Relaxed structures from a DFT study of In on Al's site near the interface of amorphous Al2O3 on bixbyite In2O3(001)

They can include metastable forms and reference structures, such as a clean host or a free molecule. Learned potentials proposed many of the starting structures, and made any amorphous part.

A periodic cell (Al43In49O138, charge -1, net moment 1 μB), relaxed in HSE06:
230
Lattice="10.1571 0 0 0 10.1571 0 0 0 26.5713" pbc="T T T"
O 9.574 3.127 0.013
O 6.521 3.932 0.202
O 1.943 4.461 0.176
O 3.856 9.373 0.351
In 2.63 7.698 0.94
In 0.103 4.888 1.042
In 0.196 9.771 1.094
In 7.876 2.626 1.17
In 2.717 2.778 1.193
In 5.315 5.367 1.211
In 7.599 7.685 1.151
In 5.251 0.5 1.274
O 9.306 1.188 2.118
O 1.172 6.384 2.13
O 6.304 9.041 2.122
O 4.182 3.994 2.229
O 3.982 6.74 2.29
O 1.702 9.111 2.413
O 3.637 1.309 2.532
O 8.752 4.108 2.482
O 6.755 6.288 2.502
O 9.056 8.614 2.468
O 6.475 1.679 2.644
O 1.369 3.602 2.637
In 7.817 0.093 3.336
In 2.634 5.218 3.306
In 0.473 7.73 3.648
In 5.486 7.733 3.646
In 9.973 2.674 3.679
In 4.904 2.663 3.757
In 2.635 0.151 3.979
In 7.784 5.221 4.041
O 3.986 8.728 4.729
O 1.338 1.715 4.824
O 6.424 3.693 4.809
O 9.085 6.81 4.794
O 6.761 9.19 4.837
O 8.727 1.284 4.861
O 3.645 4.148 4.895
O 1.718 6.359 4.871
O 6.305 6.451 5.213
O 1.228 9.123 5.193
O 4.068 1.348 5.261
O 9.201 4.048 5.251
In 0.139 0.524 6.211
In 2.67 2.736 6.214
In 7.76 2.729 6.212
In 5.199 4.932 6.218
In 0.137 5.613 6.221
In 2.652 7.807 6.2
In 7.734 7.803 6.19
In 5.21 9.992 6.178
O 9.155 9.162 7.146
O 6.307 1.409 7.153
O 1.263 4.098 7.206
O 4.085 6.482 7.189
O 6.781 4.177 7.545
O 8.72 6.413 7.544
O 3.618 9.258 7.522
O 1.69 1.34 7.568
O 9.1 1.778 7.626
O 1.322 6.862 7.642
O 6.391 8.798 7.596
O 4.003 3.716 7.658
In 7.719 0.234 8.357
In 2.677 5.306 8.429
In 0.47 2.783 8.738
In 4.838 7.863 8.718
In 9.938 7.861 8.732
In 5.557 2.779 8.75
In 2.669 0.262 9.08
In 7.737 5.331 9.072
O 9.096 3.769 9.843
O 6.387 6.912 9.819
O 6.778 1.383 9.905
O 3.985 1.855 9.946
O 1.303 8.874 9.854
O 8.697 9.311 9.88
O 1.7 4.227 9.995
O 3.627 6.469 9.973
O 1.237 1.496 10.335
O 6.325 4.166 10.301
O 9.164 6.55 10.324
O 4.082 9.262 10.283
In 0.058 0.007 11.214
In 7.665 7.921 11.218
In 5.175 0.662 11.286
In 7.764 2.83 11.252
In 0.122 4.995 11.264
In 5.237 5.714 11.287
In 2.68 7.952 11.254
In 2.652 2.811 11.365
O 6.247 9.278 12.21
O 4.116 4.192 12.293
O 1.245 6.555 12.287
O 9.152 1.518 12.369
O 8.987 8.962 12.536
O 6.378 1.933 12.572
O 8.755 4.261 12.607
O 6.776 6.497 12.6
O 1.652 9.363 12.579
O 3.989 7.011 12.71
O 1.356 3.817 12.792
O 3.571 1.489 12.871
In 7.612 0.327 13.449
In 2.7 5.437 13.402
In 0.295 7.945 13.52
In 4.923 2.886 13.845
In 5.506 7.968 13.845
In 9.942 2.879 13.907
In 7.86 5.391 14.154
In 2.475 0.245 14.262
O 7.019 9.074 14.843
O 6.614 3.761 14.92
O 9.092 7.08 14.863
O 4.136 9.237 14.905
O 3.733 4.589 15.039
O 5.783 1.386 15.142
O 0.965 1.61 15.11
O 8.558 1.298 15.21
O 0.847 9.168 15.213
O 6.409 6.546 15.296
O 9.227 4.201 15.367
O 1.824 6.554 15.367
Al 7.135 2.264 15.844
Al 7.857 7.97 15.865
Al 4.718 0.33 16.021
Al 9.948 0.352 16.053
O 3.215 1.236 16.204
Al 2.609 5.248 16.279
Al 0.767 7.679 16.278
In 5.508 5.046 16.386
O 1.385 4.028 16.582
Al 1.814 2.196 16.761
O 9.149 8.972 16.832
Al 9.829 4.768 16.93
O 5.127 3.275 17.236
O 9.99 6.518 17.322
O 7.082 7.652 17.446
O 0.555 1.089 17.535
O 7.812 4.875 17.492
O 3.69 5.766 17.54
O 5.607 10.056 17.467
O 7.478 2.029 17.59
O 1.298 8.443 17.864
Al 9.702 8.122 18.421
Al 5.851 8.524 18.37
O 2.424 2.734 18.499
Al 8.027 3.424 18.545
Al 7.538 6.3 18.45
Al 4.183 3.054 18.628
O 9.794 3.865 18.561
Al 6.535 0.893 18.702
O 4.216 8.084 18.779
Al 2.56 8.559 19.069
O 5.971 6.254 19.197
Al 0.755 0.61 19.255
Al 4.016 6.269 19.276
O 4.994 1.659 19.488
Al 1.124 3.46 19.522
O 6.788 9.421 19.542
O 8.741 6.993 19.553
O 9.68 9.49 19.621
O 2.431 0.061 19.687
O 6.892 3.783 19.793
O 4.239 4.403 19.775
O 2.26 7.059 19.945
O 7.719 1.394 20.087
O 0.338 2.027 20.258
Al 5.937 5.139 20.648
O 1.85 4.582 20.673
Al 8.176 9.812 20.683
Al 3.959 0.845 20.799
Al 6.491 2.454 21.003
O 4.467 6.317 21.153
Al 8.494 6.773 21.324
Al 1.591 6.224 21.354
O 3.093 2.263 21.545
Al 3.633 4.04 21.508
Al 9.315 2.18 21.642
O 7.286 5.615 21.722
O 5.577 1.095 21.812
O 7.795 8.355 21.819
O 3.743 9.406 21.79
O 5.45 3.827 21.863
O 10.036 6.104 21.92
O 9.141 0.449 22.064
O 7.798 2.879 22.152
Al 4.025 7.64 22.204
O 0.218 3.312 22.564
O 2.364 7.216 22.666
Al 1.889 2.707 22.938
O 1.465 0.851 22.981
Al 6.937 4.138 23.129
O 2.842 4.324 23.082
Al 2.929 10.073 23.201
Al 9.978 4.909 23.341
Al 6.901 8.264 23.391
Al 10.142 10.133 23.432
O 5.208 7.673 23.529
Al 5.705 1.115 23.55
O 0.121 8.462 23.93
O 8.454 4.653 24.131
O 6.864 9.957 24.059
O 4.069 0.85 24.151
O 6.175 2.65 24.225
O 6.135 5.317 24.179
O 7.961 7.342 24.422
Al 1.76 7.54 24.44
O 0.909 5.769 24.457
O 2.528 9.189 24.609
O 1.666 2.942 24.698
O 9.47 0.952 24.807
Al 4.857 6.272 24.916
Al 2.429 4.712 25.017
Al 7.516 5.769 25.239
O 3.147 6.677 25.294
Al 7.909 0.285 25.427
Al 9.466 7.72 25.406
Al 0.443 2.128 25.629
O 4.216 4.529 25.559
Al 5.327 3.163 25.676
Al 3.192 0.353 25.757
O 6.062 6.681 26.28
O 0.895 7.978 26.299
O 8.622 9.079 26.327
O 4.218 1.901 26.452
O 8.808 6.286 26.519
O 1.566 1.024 26.554
O 6.93 1.109 26.562

A periodic cell (Al44In48O138), relaxed in r2SCAN:
230
Lattice="10.1571 0 0 0 10.1571 0 0 0 26.5713" pbc="T T T"
O 6.563 4.012 0.124
O 1.952 4.532 0.198
O 3.861 9.413 0.328
In 2.639 7.718 0.917
In 0.084 4.938 1.023
In 7.872 2.665 1.143
In 7.577 7.708 1.134
In 0.195 9.79 1.07
In 2.703 2.798 1.176
In 5.282 5.385 1.168
In 5.257 0.532 1.252
O 9.298 1.207 2.1
O 1.17 6.407 2.127
O 6.292 9.065 2.126
O 4.189 4.001 2.225
O 3.974 6.756 2.294
O 1.703 9.124 2.407
O 3.635 1.317 2.527
O 8.749 4.122 2.478
O 6.741 6.289 2.494
O 9.05 8.621 2.461
O 6.483 1.706 2.629
O 1.366 3.606 2.641
In 7.808 0.092 3.319
In 2.635 5.219 3.293
In 0.464 7.731 3.64
In 5.487 7.719 3.638
In 9.97 2.663 3.665
In 4.894 2.654 3.75
In 2.641 0.134 3.969
In 7.767 5.205 4.032
O 3.985 8.698 4.739
O 1.332 1.691 4.824
O 6.421 3.66 4.819
O 9.083 6.789 4.793
O 6.768 9.165 4.843
O 8.726 1.253 4.861
O 3.634 4.124 4.899
O 1.713 6.333 4.872
O 6.296 6.42 5.222
O 1.231 9.094 5.201
O 4.073 1.314 5.268
O 9.19 4.015 5.253
In 0.135 0.484 6.209
In 2.666 2.693 6.214
In 7.759 2.682 6.214
In 5.199 4.884 6.225
In 0.136 5.571 6.213
In 2.653 7.762 6.202
In 7.733 7.761 6.194
In 5.211 9.946 6.187
O 6.316 1.349 7.167
O 1.251 4.041 7.208
O 4.081 6.426 7.195
O 9.164 9.108 7.165
O 8.712 6.353 7.547
O 3.623 9.195 7.533
O 1.697 1.275 7.575
O 9.098 1.72 7.635
O 6.781 4.116 7.555
O 1.32 6.808 7.644
O 6.393 8.736 7.615
O 4.003 3.653 7.669
In 7.736 0.156 8.384
In 2.666 5.237 8.431
In 4.845 7.782 8.739
In 9.931 7.783 8.749
In 0.477 2.7 8.753
In 5.559 2.702 8.761
In 2.662 0.166 9.091
In 7.745 5.249 9.085
O 6.399 6.828 9.838
O 6.786 1.288 9.921
O 3.999 1.743 9.931
O 9.101 3.675 9.859
O 1.311 8.764 9.879
O 8.705 9.215 9.93
O 1.695 4.133 9.995
O 3.619 6.373 9.975
O 1.235 1.371 10.35
O 6.338 4.066 10.313
O 9.177 6.441 10.324
O 4.071 9.149 10.3
In 5.196 0.52 11.278
In 2.649 2.693 11.341
In 7.783 2.725 11.268
In 0.118 4.894 11.306
In 5.243 5.621 11.294
In 2.658 7.83 11.291
In 7.718 7.793 11.28
In 0.102 10.002 11.296
O 4.115 4.052 12.233
O 6.272 9.144 12.221
O 1.209 6.451 12.334
O 9.179 1.393 12.367
O 6.413 1.797 12.591
O 8.74 4.143 12.64
O 6.792 6.377 12.617
O 9.079 8.78 12.642
O 4.006 6.899 12.69
O 1.662 9.201 12.661
O 3.575 1.306 12.824
O 1.373 3.681 12.79
In 7.678 0.162 13.424
In 2.704 5.322 13.401
In 4.898 2.691 13.764
In 0.379 7.755 13.808
In 9.975 2.762 13.933
In 5.492 7.82 13.912
In 7.859 5.336 14.198
In 2.501 0.095 14.294
O 3.906 4.418 14.902
O 8.906 7.011 14.902
O 6.966 9.011 14.868
O 6.618 3.644 14.994
O 4.138 9.129 14.992
O 1.026 1.444 15.105
O 8.635 1.189 15.191
O 5.772 1.334 15.193
O 6.067 6.237 15.245
O 2.059 6.326 15.238
O 9.287 4.146 15.347
O 1.067 8.94 15.446
Al 7.231 2.119 15.78
Al 5.476 4.729 15.808
Al 7.977 8.122 15.939
Al 4.735 0.243 16.074
Al 10.097 0.231 16.116
O 3.3 1.257 16.289
Al 2.883 4.998 16.355
O 1.485 3.928 16.463
Al 1.636 7.376 16.669
Al 1.856 2.166 16.792
Al 9.921 4.821 16.877
O 9.091 9.117 16.926
O 4.57 4.127 17.175
O 0.118 6.563 17.267
O 7.03 7.644 17.329
O 7.929 4.937 17.399
O 7.31 2.145 17.54
O 5.621 10.001 17.51
O 0.581 1.123 17.566
O 2.95 6.269 17.609
O 1.403 8.599 17.997
Al 7.483 6.308 18.347
Al 9.802 8.153 18.353
O 2.422 2.825 18.532
Al 8.049 3.502 18.474
O 9.844 3.895 18.504
Al 5.866 8.431 18.459
Al 4.145 3.24 18.61
Al 6.521 0.89 18.683
O 4.177 8.213 18.915
O 5.948 6.481 19.184
Al 0.726 0.706 19.301
Al 3.78 6.419 19.294
Al 2.572 8.758 19.282
O 4.994 1.831 19.381
O 8.741 7.019 19.437
Al 1.124 3.561 19.544
O 6.811 9.447 19.555
O 9.711 9.533 19.641
O 6.85 3.939 19.667
O 4.176 4.596 19.723
O 2.433 0.279 19.771
O 7.701 1.486 19.998
O 2.182 7.261 20.11
O 0.32 2.138 20.284
Al 5.888 5.301 20.582
O 1.83 4.721 20.689
Al 8.193 9.883 20.66
Al 3.934 1.007 20.772
Al 6.487 2.584 20.899
O 4.397 6.389 21.175
Al 8.48 6.845 21.229
Al 1.537 6.333 21.446
O 3.089 2.424 21.537
Al 3.617 4.218 21.514
O 5.561 1.217 21.727
Al 9.322 2.291 21.671
O 7.244 5.725 21.675
O 5.434 3.941 21.776
O 7.824 8.42 21.796
O 3.731 9.493 21.771
O 9.982 6.185 21.942
O 9.11 0.555 22.056
O 7.787 3.014 22.056
Al 3.999 7.735 22.217
O 0.221 3.404 22.607
O 2.354 7.302 22.745
Al 1.904 2.801 22.946
O 1.454 0.934 22.951
Al 6.899 4.244 23.062
O 2.84 4.444 23.115
Al 2.911 10.145 23.186
Al 10.128 0.047 23.406
Al 9.933 4.995 23.364
Al 6.911 8.311 23.358
Al 5.704 1.184 23.477
O 5.195 7.762 23.532
O 0.096 8.536 23.928
O 6.868 10.025 24.002
O 4.077 0.915 24.113
O 8.404 4.697 24.117
O 6.088 5.393 24.146
O 6.155 2.729 24.152
O 7.933 7.374 24.419
O 0.875 5.839 24.488
Al 1.737 7.632 24.479
O 2.503 9.283 24.613
O 1.703 2.991 24.716
O 9.467 1.012 24.797
Al 4.843 6.375 24.904
Al 2.424 4.779 25.034
Al 7.474 5.785 25.245
O 3.133 6.765 25.343
Al 7.897 0.333 25.395
Al 9.433 7.76 25.386
Al 0.451 2.172 25.616
Al 5.332 3.22 25.63
O 4.218 4.602 25.592
Al 3.208 0.416 25.74
O 6.046 6.745 26.278
O 0.87 8.031 26.295
O 8.594 9.125 26.313
O 4.227 1.955 26.431
O 6.913 1.171 26.522
O 8.791 6.319 26.513
O 1.572 1.076 26.561
O 9.579 3.177 26.566

A periodic cell (Al87In97O276), relaxed in HSE06:
460
Lattice="10.1571 10.1571 0 -10.1571 10.1571 0 0 0 26.5713" pbc="T T T"
O -0.589 3.186 0.011
O -8.583 11.265 0.025
O -0.549 13.34 0.011
O -3.716 3.956 0.187
O 1.951 4.517 0.198
O -3.631 14.129 0.219
O 1.956 14.617 0.244
O 3.868 9.436 0.34
O -6.283 9.447 0.395
In 2.655 7.745 0.935
In -7.48 7.746 0.961
In -2.296 2.666 1.141
In 0.104 4.928 1.054
In 0.223 9.821 1.085
In 0.1 15.089 1.071
In 0.206 19.96 1.094
In 2.715 2.817 1.21
In 5.313 5.407 1.209
In -2.531 7.738 1.154
In 7.6 7.724 1.152
In 5.276 10.7 1.25
In -2.256 12.819 1.159
In 2.724 12.926 1.232
In -4.79 5.412 1.278
In -4.872 10.707 1.285
O -0.853 1.218 2.116
O 1.183 6.418 2.145
O -3.831 9.074 2.139
O 6.308 9.077 2.134
O -0.828 11.382 2.122
O 1.202 16.565 2.142
O -5.971 14.193 2.25
O 4.196 14.183 2.24
O -6.143 6.772 2.341
O 3.99 6.781 2.298
O -8.445 9.141 2.431
O 1.719 9.154 2.419
O -1.415 4.124 2.485
O -3.354 6.333 2.531
O -1.078 8.654 2.484
O 3.663 11.48 2.548
O -1.39 14.288 2.496
O -3.396 16.473 2.515
O -1.09 18.797 2.478
O -6.505 11.504 2.558
O 6.488 11.867 2.638
O 1.367 3.631 2.658
O -3.658 11.869 2.657
O 1.389 13.771 2.68
In 2.644 5.242 3.313
In -2.323 10.274 3.34
In 7.822 10.271 3.332
In 2.654 15.39 3.318
In -0.181 2.676 3.675
In -4.639 7.762 3.67
In 0.486 7.754 3.654
In 5.507 7.751 3.654
In -0.169 12.84 3.695
In 0.485 17.906 3.651
In -5.25 12.84 3.767
In 4.92 12.832 3.765
In -7.504 10.322 3.99
In 2.66 10.311 3.993
In -2.372 15.387 4.049
In -2.353 5.227 4.062
O 1.344 1.719 4.84
O -1.049 6.814 4.813
O -6.152 8.738 4.753
O 4.006 8.726 4.751
O 6.783 9.193 4.849
O 1.355 11.865 4.839
O 6.443 13.848 4.825
O -3.724 13.852 4.824
O -1.056 16.971 4.799
O 3.649 4.152 4.916
O 1.732 6.364 4.884
O -3.372 9.197 4.857
O -1.41 11.443 4.872
O 8.741 11.44 4.871
O 3.663 14.301 4.91
O 1.73 16.522 4.879
O -3.833 6.448 5.233
O 6.315 6.45 5.23
O -8.91 9.127 5.208
O 1.252 9.12 5.21
O -0.943 4.044 5.263
O -6.073 11.507 5.283
O 4.095 11.5 5.275
O -0.955 14.206 5.262
In 0.151 0.517 6.223
In -2.378 2.714 6.227
In 2.68 2.725 6.23
In 0.157 5.602 6.23
In -7.491 7.8 6.209
In -2.407 7.796 6.208
In 2.671 7.792 6.215
In 7.751 7.796 6.202
In -4.936 9.984 6.199
In 5.232 9.982 6.197
In 0.154 10.671 6.221
In -2.386 12.876 6.222
In 2.689 12.881 6.224
In -4.944 15.076 6.235
In 5.219 15.077 6.234
In 0.15 15.765 6.22
O 1.27 4.075 7.225
O -6.063 6.466 7.189
O 4.095 6.461 7.204
O -0.984 9.145 7.161
O -3.829 11.547 7.166
O 6.338 11.543 7.174
O 1.274 14.237 7.197
O -0.982 19.304 7.168
O -6.526 9.236 7.54
O 3.64 9.23 7.536
O -1.427 16.549 7.546
O -1.038 1.755 7.644
O -3.356 4.154 7.555
O -1.425 6.391 7.559
O -3.758 8.779 7.613
O 6.408 8.782 7.612
O -8.446 11.47 7.591
O 1.71 11.475 7.576
O -1.043 11.913 7.631
O -3.366 14.308 7.553
O 1.331 17.004 7.639
O 1.334 6.839 7.651
O -6.138 13.849 7.675
O 4.025 13.855 7.669
In 2.685 5.272 8.442
In -2.421 10.365 8.375
In 7.75 10.356 8.393
In 2.682 15.441 8.426
In -5.315 7.835 8.739
In 4.863 7.83 8.739
In 0.483 12.915 8.744
In 0.5 2.735 8.771
In -0.214 7.823 8.75
In -4.589 12.897 8.77
In 5.578 12.903 8.764
In -0.206 17.983 8.751
In -2.392 5.29 9.091
In -7.481 10.369 9.11
In 2.678 10.373 9.088
In -2.399 15.446 9.08
O -3.759 6.869 9.821
O 6.413 6.87 9.817
O -1.035 3.717 9.866
O 1.313 8.823 9.865
O -1.452 9.261 9.891
O 8.726 9.26 9.92
O -3.372 11.492 9.919
O 6.795 11.496 9.925
O 4.011 11.942 9.916
O -1.055 13.875 9.854
O 1.325 18.966 9.884
O 1.719 4.171 10.009
O 3.633 6.429 9.97
O -6.154 11.954 9.954
O 1.697 14.343 9.968
O 3.627 16.595 9.956
O -3.787 4.119 10.299
O -0.976 6.494 10.34
O -6.078 9.208 10.308
O 4.086 9.209 10.301
O 1.245 11.591 10.326
O -3.816 14.274 10.295
O -0.966 16.642 10.311
O 1.257 1.42 10.368
In -2.492 7.874 11.239
In 0.066 10.109 11.236
In -2.371 2.768 11.27
In 0.138 4.931 11.293
In -4.916 5.661 11.274
In 5.25 5.662 11.279
In 7.733 7.837 11.26
In -7.477 7.878 11.305
In 2.679 7.897 11.268
In -10.034 10.048 11.296
In -4.98 10.753 11.321
In 5.195 10.759 11.304
In -2.391 12.937 11.273
In 2.671 12.912 11.322
In 0.133 15.101 11.294
In 2.678 2.739 11.388
O -3.912 9.201 12.231
O 6.296 9.211 12.196
O 4.128 14.259 12.158
O 1.244 6.49 12.327
O -6.02 14.277 12.264
O 1.236 16.65 12.343
O -0.973 1.438 12.365
O -1.009 11.606 12.371
O -1.154 8.9 12.549
O -1.389 4.178 12.636
O -3.357 6.428 12.596
O 1.639 9.287 12.595
O -3.773 12.028 12.592
O 6.418 12.033 12.611
O -1.408 14.355 12.614
O -3.374 16.584 12.566
O -1.065 18.991 12.614
O -6.13 6.92 12.679
O 3.996 6.956 12.688
O -8.469 9.259 12.659
O 1.351 13.87 12.735
O 1.372 3.746 12.796
O 3.61 11.544 12.809
O -6.555 11.566 12.894
In 2.746 5.36 13.388
In 7.692 10.355 13.412
In 2.72 15.489 13.389
In -2.563 10.402 13.458
In 0.281 7.871 13.572
In 5.524 7.881 13.85
In 4.919 12.974 13.824
In 0.389 17.974 13.788
In -0.171 2.782 13.927
In -4.651 7.801 13.925
In -5.218 12.969 13.9
In -0.197 12.971 13.897
In -2.277 5.367 14.137
In 2.515 10.339 14.22
In -2.314 15.493 14.167
In -7.609 10.275 14.319
O -1.167 7.041 14.84
O -3.144 8.969 14.849
O 3.817 14.464 14.808
O -1.216 17.17 14.818
O 6.981 9.06 14.866
O 4.127 9.159 14.895
O -3.472 13.804 14.941
O 3.824 4.465 14.974
O -5.974 9.101 14.981
O 1.031 1.498 15.109
O -3.439 3.638 15.064
O 1.011 11.65 15.065
O 6.297 6.449 15.227
O 8.662 11.342 15.187
O -4.345 11.423 15.178
O -1.553 11.373 15.206
O 5.775 11.504 15.166
O -3.984 6.205 15.27
O 0.908 9.043 15.264
O -0.833 14.343 15.344
O 2.158 16.489 15.267
O -0.845 4.198 15.35
O 1.993 6.448 15.355
O 1.083 19.131 15.423
Al 7.241 12.221 15.769
Al -2.983 12.306 15.838
Al 7.925 8.023 15.885
Al -2.169 8.074 15.932
Al 4.755 10.382 16.006
Al -0.054 0.198 16.096
Al -5.387 10.356 16.097
Al -0.144 10.467 16.059
O -6.887 11.287 16.239
O 3.297 11.36 16.211
Al -4.108 4.78 16.261
Al 2.798 5.131 16.255
Al 1.123 7.614 16.348
Al 3.039 15.113 16.287
O 1.579 14.067 16.435
In -4.52 15.131 16.445
O 1.525 3.952 16.519
Al 1.882 12.286 16.716
Al 1.661 17.447 16.702
Al 1.898 2.117 16.771
Al -0.076 4.763 16.806
Al -0.015 14.937 16.772
O -1.002 9.056 16.903
O -1.065 19.207 16.877
O 4.647 14.278 17.117
O -0.022 6.513 17.221
O -5.144 13.394 17.203
O 0.097 16.675 17.221
O -2.654 4.879 17.411
O -3.075 7.619 17.366
O 7.066 7.627 17.4
O 0.605 1.083 17.549
O 3.748 5.783 17.544
O 5.624 10.018 17.478
O 0.619 11.236 17.517
O 7.303 12.27 17.538
O -2.507 15.074 17.452
O -4.576 9.922 17.58
O -2.703 12.167 17.595
O 2.86 16.288 17.66
O 1.404 8.463 17.891
O 1.433 18.662 18.032
Al -0.343 18.303 18.325
O -0.399 3.947 18.428
Al -2.574 6.329 18.412
Al -0.364 8.163 18.407
Al 5.888 8.488 18.405
Al -2.131 13.636 18.439
O -0.345 14.062 18.368
O 2.418 2.751 18.52
Al -2.159 3.466 18.472
O 2.459 12.915 18.459
Al 4.173 13.364 18.544
Al -2.607 16.484 18.452
Al -4.306 8.32 18.563
Al -3.615 10.978 18.722
Al 6.519 11.046 18.695
Al -5.976 13.214 18.661
O 4.236 8.108 18.819
O -6.014 8.016 18.982
Al 2.615 8.628 19.153
Al 4.036 6.29 19.287
O 6.009 6.362 19.266
Al -9.401 10.837 19.284
Al 0.784 10.838 19.256
O -3.974 6.581 19.383
Al -7.581 8.689 19.359
O 4.993 11.958 19.354
Al 1.117 13.706 19.384
Al 3.421 16.399 19.401
Al 1.108 3.534 19.482
O -1.286 6.971 19.481
O -5.122 11.85 19.526
O -1.329 17.15 19.478
O -3.293 9.388 19.567
O 6.799 9.446 19.559
O -0.394 9.517 19.626
O -0.45 19.691 19.595
O -3.254 3.914 19.736
O 2.471 10.315 19.694
O 4.289 14.714 19.657
O 4.276 4.438 19.765
O -7.719 10.379 19.804
O -3.197 13.974 19.776
O 2.273 7.129 19.99
O 7.701 11.625 20.01
O -2.409 11.55 20.117
O 0.286 2.136 20.221
O 0.335 12.294 20.184
O 1.91 14.962 20.321
O 2.122 17.433 20.296
O 1.84 4.651 20.626
Al -4.236 5.306 20.602
Al 8.223 9.853 20.647
Al -1.923 9.82 20.686
Al 3.952 11.125 20.743
Al -4.159 15.336 20.658
Al -6.194 11.089 20.858
Al 6.512 12.729 20.939
Al -3.668 12.635 20.978
O -5.85 6.264 21.21
O 4.442 6.307 21.187
Al -1.643 6.794 21.27
Al -1.566 16.95 21.283
Al 1.603 6.269 21.376
Al 3.67 14.347 21.401
Al 3.666 4.15 21.517
O 3.102 12.574 21.494
Al -0.901 12.374 21.555
O -7.039 12.527 21.578
Al 1.687 16.285 21.647
Al -0.82 2.265 21.657
O -2.876 5.674 21.741
O 5.56 11.37 21.726
O -2.808 15.822 21.713
O -2.299 8.372 21.819
O 7.881 8.381 21.789
O -6.417 9.452 21.823
O 3.767 9.477 21.762
O -4.588 11.299 21.835
O 5.444 14.082 21.795
O -0.112 6.146 21.927
O -4.678 14.039 21.858
O -0.956 10.647 22.037
O 9.156 10.684 22.041
O -0.082 16.261 22.004
O -2.351 2.966 22.102
Al -6.154 7.687 22.228
Al 4.036 7.694 22.19
O -2.39 13.043 22.165
O 0.153 13.52 22.483
O 0.237 3.374 22.586
O 2.376 7.288 22.679
O 2.53 14.781 22.723
Al 1.827 12.98 22.809
Al 1.915 2.779 22.946
O 2.414 17.465 22.879
O -8.672 11.064 22.984
O 1.508 11.106 22.956
Al -3.203 4.237 23.09
O 2.822 4.435 23.077
Al -3.217 14.312 23.145
Al 2.963 10.15 23.177
Al 6.949 8.291 23.345
Al -7.225 10.106 23.251
Al -0.006 0.039 23.422
Al -0.162 4.977 23.357
Al -3.224 8.301 23.379
Al 0.03 10.209 23.419
Al -0.189 15.08 23.392
O -4.928 7.708 23.52
O 5.239 7.726 23.501
Al 5.741 11.334 23.477
Al -4.433 11.314 23.565
O 0.145 8.538 23.944
O -3.258 10 24.049
O 6.901 10.01 23.993
O 0.125 18.696 23.97
O -1.691 4.712 24.131
O 4.12 11.065 24.122
O -4.007 5.373 24.195
O -6.063 11.044 24.178
O -3.983 12.855 24.244
O 6.187 12.871 24.171
O -1.709 14.812 24.176
O -4.016 15.519 24.176
O -2.183 7.402 24.449
Al 1.782 7.621 24.433
O -2.187 17.531 24.424
O 0.908 5.852 24.487
O 2.545 9.274 24.591
O 1.652 13.269 24.589
O 0.878 15.989 24.553
Al 1.767 17.812 24.562
O 1.691 3.006 24.71
O -7.647 9.299 24.702
O -0.675 1.012 24.806
O -0.65 11.181 24.797
Al -5.313 6.318 24.919
Al 4.872 6.337 24.907
Al 2.432 4.783 25.036
Al 2.341 14.974 25.128
Al -2.628 5.826 25.238
Al -2.639 15.963 25.246
O 3.163 6.757 25.311
O 4.124 14.708 25.299
Al -0.665 7.775 25.407
Al -2.211 10.494 25.415
Al 7.917 10.479 25.399
Al -0.698 17.921 25.413
O 3.152 16.932 25.475
Al 0.454 2.188 25.632
O 4.221 4.596 25.571
Al 0.484 12.381 25.584
Al 5.278 13.392 25.589
Al 3.23 10.578 25.731
Al -4.831 13.38 25.684
Al -6.942 10.593 25.798
O -4.107 6.699 26.305
O 6.069 6.725 26.288
O 0.914 8.061 26.322
O -1.506 9.137 26.336
O 8.612 9.123 26.329
O 0.883 18.195 26.343
O 4.219 12.125 26.432
O -1.339 6.336 26.535
O 1.603 11.28 26.516
O 6.94 11.296 26.542
O -5.925 12.121 26.478
O -1.349 16.485 26.539
O -3.195 11.302 26.564
